Simulation summary

Calculations on an O atom (bonded to 1 In and 3 Zn; 2.89 Å from the defect) at an O vacancy (charge 0; the missing O was bonded to 1 In and 2 Zn; nearest metals Zn at 1.4 Å, In at 1.7 Å, Zn at 1.8 Å, In at 3.2 Å and Zn at 3.5 Å) in amorphous InGaZnO4 (cooled at 270 K/ps) with HSE06 on r2SCAN geometries (remark: such values missed their lab check; a learned potential made the glass; the structure isn't a minimum in HSE06) yield a quadrupole coupling C_Q of ¹⁷O of 2.33 MHz. Calculations on an O atom (bonded to 1 In and 3 Zn at 1.91 to 2.15 Å) in amorphous In-Ga-Zn oxide (In:Ga:Zn = 2:1:2) (defect-free, quenched sample 3) with r2SCAN with semicore states (remark: such values missed their lab check; a learned potential made the glass; the sign means little, as η is near 1) yield a quadrupole coupling C_Q of ¹⁷O of 2.49 MHz. Calculations on an O atom (bonded to 4 In; 3.53 Å from the defect) at interstitial H (charge +1; as a hydroxyl; nearest metals In at 2.6 Å, In at 2.7 Å, Zn at 2.9 Å, In at 2.9 Å and In at 3.1 Å) in a-In–Ga–Zn–O with cation ratio In:Ga:Zn = 3:1:1 with HSE06 on r2SCAN geometries (remark: such values missed their lab check; a learned potential made the glass; the sign means little, as η is near 1) yield a quadrupole coupling C_Q of ¹⁷O of -2.61 MHz.